With ωB97X-D3(BJ), we obtain for gaseous AsH(CF3)⁺ (singlet, rearranged, cation of: hydrido(trifluoromethyl)arsenic) a net Hirshfeld charge on the As atom of 0.57 e and a net Hirshfeld charge on the H atom of 0.06 e.
Calculations on a surface F atom (bonded to Si; level with the surface's top heavy atom; one of 7 alike) of α-quartz SiO2(0001) with 9.7 F per nm² with HSE06 ΔSCF on r2SCAN+rVV10 geometries (remark: its lab check passed, but had no case like this) yield an E_B(F 1s) (E_vac = 0, calibrated to one experimental line) of 693.44 eV.
With RPBE ΔSCF on r2SCAN+rVV10 geometries, we obtain for a C atom (bonded to 2 H and 2 C) of intact adsorbed 3-hexyne on adsorbate-free Ru(0001) (at a coverage of 0.99/nm²) (remark: not checked against measurements) a core-level C 1s binding-energy shift (relative to C bonded to 2 H and 2 C in gaseous hexyne, after adding the adsorbate-free surface's work function) of -1.67 eV.
With DFT (r2SCAN), we obtain for polar orthorhombic (Pca21) HfO2 with Gd on 6.25% of the cation sites and compensating vacancies on 1.56% of the O sites (ε_biax = -2%, (001) film, one Hf30Gd2O63 SQS, monodomain, axes: 1 long, 3 along P (P = 0 in fluorite)) (remark: not checked against measurements) an elastic stiffness constant C44 of 94 GPa, an elastic stiffness constant C55 of 92 GPa and an elastic stiffness constant C66 of 137 GPa.
With DFT (LDA), we obtain for rutile-structured TiO2 with 2 aluminum substituted for titanium and 1 missing oxygen atom per 16 formula units (lowest-energy arrangement considered, +2% biaxial epitaxial strain, (101) film, SG P1, axes as in ideal rutile) (remark: not checked against measurements; the rutile cell can't hold a distortion that may lower it; for one orientation of the dopants; the cell is polar, so this may be a frozen ferroelectric's response; undoped rutile TiO2 comes out much too soft; includes local shifts around the defects) a P_ion (formal charges) of 8.3 μC/cm2.
Calculations on RuAl [Pm-3m] (under a constant hydrostatic tension of 2 GPa, in tension along [100], other stresses relaxed, stress and strain counted from the hydrostatic state) with DFT (r2SCAN) yield a separation of the neighboring ruthenium atoms pulled apart most under tensile loading to 0% strain of 2.990 Å, a separation of the neighboring ruthenium atoms pulled apart most under tensile loading to 1% strain of 3.020 Å, a separation of the neighboring ruthenium atoms pulled apart most under tensile loading to 2.5% strain of 3.065 Å, a separation of the neighboring ruthenium atoms pulled apart most under tensile loading to 5% strain of 3.140 Å, a separation of the neighboring ruthenium atoms pulled apart most under tensile loading to 7.5% strain of 3.214 Å and a separation of the neighboring ruthenium atoms pulled apart most under tensile loading to 10% strain of 3.289 Å.
With r2SCAN+rVV10, we obtain for single Mo atom on freestanding pristine monolayer 1H-MoS2 (transition-state structure for through-plane migration across the sheet) (remark: the saddle is unconfirmed) a sheet deformation energy of 6.88 eV.
With PBEsol on HSE06 geometries, we obtain for an O vacancy (charge +2; 0.4 Å into the orthorhombic Hf0.5Zr0.5O2 from the interface; nearest its centre are O at 1.6 Å, Hf at 2.2 Å and Zr at 2.3 Å) in a stack of (100)-oriented orthorhombic Hf0.5Zr0.5O2 on amorphous SiO2 (remark: atoms' shifts narrowly missed their lab check; one small model of the interface; the alloy is an ordered stand-in; atoms move off their sites) an initial-state shift in the 3d binding energy of one zirconium atom caused by the defect centered 3.5 Å away of 0.51 eV, a defect-induced initial-state O 1s binding-energy shift for one atom 3.6 Å from the defect center (lower-valued of 2 site types at that distance) of 0.37 eV and a change in O 1s binding energy on introducing the defect (initial-state model, 2-atom average for the higher-valued of 2 kinds of site 3.6 Å from the defect centre) of 0.47 eV.
With LAK ΔSCF on r2SCAN geometries, we obtain for an O atom (neighbours Zn at 1.98 Å (which has 4 O), In at 2.08 Å (5 O), In at 2.13 Å (5 O), In at 2.54 Å (4 O); 3.09 Å from the defect) at an O vacancy (charge 0; the missing O was bonded to 3 In; nearest metals In at 1.9 Å, In at 2.0 Å, In at 2.1 Å, Zn at 2.9 Å and Ga at 3.4 Å) in non-crystalline InGaZnO4 formed by cooling at 3 kelvin per picosecond (remark: not checked against measurements; a learned potential made the glass) an O 1s core-level binding energy shift relative to the O average in the defect-free film of -0.42 eV.
With ωB97X-D3(BJ), we obtain for gaseous RuH(PF3)3⁺ (singlet, cation of: hydridotris(trifluorophosphine)ruthenium) a net Hirshfeld charge on the Ru atom of 0.27 e, a net Hirshfeld charge on the H atom of -0.02 e and a Hirshfeld charge on each trifluorophosphine ligand of 0.25 e.
With rev-vdW-DF2, we obtain for Mo(NH3)Br2 bound to the (001) face of β-Mo2N terminated by both molybdenum and nitrogen (remark: this method missed its lab check; some starts fell apart, so it may be short-lived) a formation energy referenced to solid Mo and gas-phase HBr, NH3 and H2 of -4.10 eV.
Calculations on NiSiZr [Pnma, No. 62] (r²SCAN geometry, b < a < c setting) with LAK + Boltzmann transport with a constant mean free path (remark: the same calculation in r2SCAN missed its lab check) yield a weak-field ordinary Hall coefficient at 295 K with the magnetic field along the a axis of -120 ×10⁻¹⁰ m³/C, a low-field Hall coefficient R_0 for H ∥ b at T = 295 K of 15.7 ×10⁻¹⁰ m³/C, a 295 K low-field ordinary Hall coefficient (B along c, electrons negative, holes positive) of 56.5 ×10⁻¹⁰ m³/C and an ordinary R_H at 295 K (low-field limit, directional average, negative if electron-like) of -15.8 ×10⁻¹⁰ m³/C.
With r2SCAN+rVV10, we obtain for Ag4 cluster on W(110) (most stable structure that is 3D or stands on the surface) a shortest intracluster Ag–Ag distance of 2.72 Å, a min. distance to a surface tungsten atom of 2.73 Å, a cluster net charge from Bader analysis of -0.59 e, a net spin magnetization of the cluster by Hirshfeld partitioning of 0.0 μB and a cluster–support adhesion energy, E_adh (gas-phase cluster fixed in the adsorbed geometry as reference, positive for binding) of 7.99 eV.
Calculations on gaseous InCl(NMe2)2 (name: chlorobis(dimethylamido)indium) with ωB97M-V//ωB97X-D3(BJ) yield a ΔE_relax (cation, neutral geometry → cation geometry) of -0.41 eV.
Calculations on ethanol adsorbed on amorphous Ta2O5 with 4.7 OH per nm² (1.27 nm² cell, gas at 10 Pa) with transition-state theory on rev-vdW-DF2//r2SCAN+rVV10 (remark: not checked against measurements; one patch of a glass that a learned potential made; the slab has a lower form) yield a common logarithm of the fraction of sites occupied by the intact molecule at equilibrium at 250 °C, disregarding reactions of -3.6.
With HSE06 on r2SCAN geometries, we obtain for an O atom (neighbours Ga at 1.84 Å (which has 3 O), Ga at 1.85 Å (4 O), Zn at 2.05 Å (5 O); 3.24 Å from the defect) at an O vacancy (charge +1; the missing O was bonded to 2 Ga and 1 Zn; nearest metals Ga at 1.8 Å, Zn at 2.0 Å, Ga at 2.7 Å, Ga at 3.2 Å and Ga at 3.7 Å) in amorphous Ga-Zn-O with Ga:Zn = 5:1 (remark: not checked against measurements; a learned potential made the glass; this form is never the stable one in HSE06) an A_iso(¹⁷O) of -39.7 MHz, a principal value of A(¹⁷O) with the smallest magnitude of -30.2 MHz, a principal ¹⁷O HFCC (middle in magnitude) of -31.0 MHz and a ¹⁷O hyperfine coupling A_zz (largest-magnitude principal value) of -57.8 MHz.
With harmonic transition-state theory on optB88-vdW//rev-vdW-DF2, we obtain for the surface reaction MoF6(ads) + Si(ads) → MoF5(ads) + SiF(ads) on Mo(110) (remark: the same calculation in rev-vdW-DF2 missed its lab check on barriers; only an estimate, as no saddle converged; further bonds break past the saddle) a log₁₀(k_−1/s⁻¹), reverse step, per site with θ = 1 for each reacting adsorbate, T = 300 °C of -8.3.
Calculations on Y- and Ta-codoped o-Hf0.5Zr0.5O2 (Pca2₁), Y at 3.12% and Ta at 3.12% of the cation sublattice (zero pressure, one Hf15Zr15YTaO64 SQS) with r2SCAN+rVV10 yield a calculated density of 8.250 g/cm^3 and an effective frequency of the polar phonons of 307 cm^-1.
With r2SCAN+rVV10, we obtain for single Nb atom on freestanding pristine monolayer 1H-MoSe2 (transition-state structure for through-plane migration across the sheet) a sheet deformation energy of 2.92 eV.
With optB88-vdW//r2SCAN+rVV10, we obtain for the reaction Hf(NMe2)4 → Hf(NMe2)3* + NMe2* (Hf(NMe2)4 = tetrakis(dimethylamido)hafnium) at a full inhibitor layer of 3-hexyne (bound by hexyne → C6H9* + ½ H2; 3.0 per nm²) on clean platinum (111) surface (1.67 nm² periodic slab model) (remark: not checked against measurements; from a constrained structure, not a true saddle) a transition-state energy relative to the separated reactants of 3.47 eV, a barrier height measured from the adsorbed state of 4.42 eV and an increase in TS energy caused by the inhibitor, relative to the uninhibited surface, each at its best site of 6.13 eV.
Calculations on gaseous SiH(SiH3)2 (name: hydridobis(silyl)silicon) with B2GP-PLYP-D3(BJ)//ωB97X-D3(BJ) (remark: not checked against measurements) yield a vertical ionization energy of 7.93 eV, a vertical electron affinity (VEA) of 1.33 eV, an EA (adiabatic) of 2.04 eV and a vertical detachment energy (VDE) of the anion of 2.82 eV.
Calculations on hexafluorobutadiene adsorbed on hydroxylated hexagonal La2O3(0001), with 10.0 OH per nm² (non-dissociative adsorption, θ = 0.83 nm⁻²) with r2SCAN+rVV10 (remark: one of several forms of this termination; the surface is metastable, as it has a lower form; a bond of the surface opens) yield a Bader net charge on the adsorbed molecule or its fragments of -0.33 e and a vacuum energy level shift on adsorption of 1.24 eV.
Calculations on Bi-doped tetragonal (P42/nmc) HfO2 with Bi on 12.5% of cation sites and compensating vacancies on 3.12% of O sites (zero pressure, one Hf28Bi4O62 SQS) with DFT (LDA) (remark: the same calculation in r2SCAN+rVV10 missed its lab check; the tetragonal cell is distorted, and is tetragonal only on average) yield a direction-averaged clamped-strain static permittivity of 34.1, a minimum principal static dielectric constant (clamped, constant strain) of 23.6, an intermediate principal clamped static permittivity ε^S of 36.5 and a largest principal static dielectric constant at fixed strain of 42.2.
Calculations on the gas-phase dissociation Sb(vinyl) → Sb + C2H3 with B2GP-PLYP-D3(BJ)//ωB97X-D3(BJ) (remark: not checked against measurements) yield a bond strength (BDE, 0 K) of 2.47 eV.